DFT results

When Ta3Mn3Co3AlGa2 in Imm2 is calculated with HSE06 hybrid DFT (remark: doubtful: it includes the strain energy of another functional's geometry), the energy relative to the composition-weighted average of TaMnCoGa and TaMnCoAl in their F-43m forms is -1.000 meV per atom.